Computed values

compound; space group; functional; lowest optical phonon at the zone centre (negative if imaginary) [cm⁻¹]
ScTlTe₃; #36; rVV10; 18.77